First-principles data

PBEsol predicts that the MgN2Ru (11-20) surface (space group R3m) (8.2-Å-thick slab) has a conduction band minimum below the vacuum level of 3.6 eV.
PBE0 predicts that the ordered Ge0.5Si0.5O2 (110) surface (space group I4_1md) (8.6-Å-thick slab) has a conduction band minimum below the vacuum level of 4.5 eV.
PBEsol predicts that the (100) surface of PbCaH4 (space group Pmn21) (5.4 Å film) has a conduction band minimum below the vacuum level of 2.6 eV.
PBE gives the IPZn2 (11-20) surface (space group R3m) (8.1-Å-thick slab) a conduction band minimum below the vacuum level of 3.4 eV.